Computed values

Within r2SCAN+U, trigonal CoZnPbF6 [P-31c] is found to have a number of electrons in occupied 3d states per Co atom of 7.1, a centre of gravity of the occupied Co 3d states with respect to the top of the valence band of -2.20 eV, a number of electrons in occupied 2p states per F atom of 5.7 and a centre of gravity of the occupied F 2p states with respect to the top of the valence band of -3.98 eV.
Within DFT (r2SCAN), Sr2FeZrO6 [Fm-3m] is found to have a mean local plus induced spin moment per Fe atom of 3.97 μB.